Calculated properties

Crystal; Space group; Case; Functional; Remark; Result
Ag₂Cd; No. 139; +1.5% biaxial strain in the (001) plane, other dimensions held; PET-OMAD-S (machine-learned potential); -; "energy relative to the unstrained cell 4.464 meV/atom; mean in-plane stress, positive in tension 2.599 GPa"
MnBiSbTe₄; -; two-dimensional (2D) nanosheet, +1.2% biaxial strain in its plane; HSE06 hybrid DFT; -; magnetic moment 0.71 μB per atom
Fe₇Co; No. 229; +1.2% biaxial strain in the (001) plane; EAM (force field); -; volume 11.7 Å³ per atom
ordered In₀.₅Ga₀.₅As; No. 1; -; PBE+D3; doubtful: it includes the strain energy of another functional's geometry; energy relative to the C2 order 0.387 meV/atom
Pb2SnTiO6; P4mm; -; MACE-MPA-0 (machine-learned potential); without LO-TO splitting; highest zone-center phonon 713 cm⁻¹
PbNb₂O₆; No. 146; +0.5% biaxial strain in the (0001) plane; PET-OMAD-S (machine-learned potential); -; "energy relative to the unstrained cell 0.437 meV/atom; mean in-plane stress, positive in tension 0.978 GPa"
Sc4InAl2N7; R3m; -0.75% uniaxial strain along [1-100]; PET-OMat-S (machine-learned potential); -; volume 10.8 Å³ per atom
alpha-CsPbI3; Pm-3m; -; r2SCAN meta-GGA; -; electron effective mass 0.18 electron masses